Al5Si (space group Cmmm); WC; electronic density of states near the Fermi level (within about 0.2 eV): 0.401 states/eV per atom